HSE06@PBE predicts that NaO4I (C2/c, no. 15) has a calculated widest band gap in the vicinity of the Fermi level of 4.123 eV and a calculated E_gap (HOMO-LUMO) of 4.123 eV.

PBE+D3(BJ) predicts that arsenic replacing sulfur (site 1 of 2) in Hf3S4Se2 (P-3m1, no. 164) (25% As doping) has a calculated E_gap (HOMO-LUMO) of 0.000 eV.

revTPSS predicts that selenium replacing phosphorus in InPd5P (P4/mmm, no. 123) (1 out of 4) has a DOS near EF (about ±0.4 eV) of 0.265 states/eV per atom.

PET-OMat-S (machine-learned potential) gives Si2CGe(11-20) (P3m1, no. 156) (8.7 Å slab) a γ_surf of 0.75 J/m².

r2SCAN+D3(BJ) predicts that oxygen replacing nitrogen (next to 1 B) in AlB2N2P (Cm, no. 8) (8.33% O doping) has a calculated widest band gap in the vicinity of the Fermi level of 0.679 eV and a calculated E_gap (HOMO-LUMO) of 0.000 eV.

r²SCAN gives V2Nb2TaN5 (P3m1, no. 156) (remark: doubtful: the average over energy may be far from the value at the Fermi level itself, and can even change the other way) a DOS near EF (about ±0.4 eV) of 0.126 states/eV per atom.

PBEsol predicts that VAlZr6Hf4N12 (C2, no. 5) (remark: doubtful) has a maximum site-projected spin moment of 1.027 μ_B.

optB86b-vdW gives NiRhAs(100) (P4/nmm, no. 129) (12.4 Å slab) (remark: doubtful: it includes the strain energy of another functional's geometry) a γ_surf of 1.84 J/m².

RPBE gives a neutral missing zirconium atom (site 2 of 2) in Zr3HfO8 (Amm2, no. 38) (24-atom simulation cell, with respect to the elemental phases) (remark: doubtful: it includes the strain energy of another functional's geometry) a defect formation energy of 16.05 eV.

HSE06 predicts that a neutral tin-on-germanium antisite (site 2 of 5) in Ge5SnN8 (Pm, no. 6) (supercell size: 28 atoms) has a calculated widest band gap in the vicinity of the Fermi level of 2.704 eV and a calculated E_gap (HOMO-LUMO) of 2.704 eV.

mBJ predicts that nitrogen replacing oxygen (6-fold site) in tetragonal TiSrO3 (I4/mcm, no. 140) (16.7% N doping) has a net μ_spin per cell of 1 μ_B and a maximum site-projected spin moment of 0.707 μ_B.

MACE-MPA-0 (machine-learned potential) predicts that GaBP2(100) (P-4m2, no. 115) (12.3 Å slab) has a γ_surf of 0.70 J/m².